MnIr3(1 1 1) surface (Pm-3m), 8.7 Å thick film
functional: DFT-PBEsol
vacuum work function: 5.44 eV

CaAu2Si2 (I4/mmm), (100) surface, 12.9 Å film
functional: DFT-HSE06
vacuum work function: 4.37 eV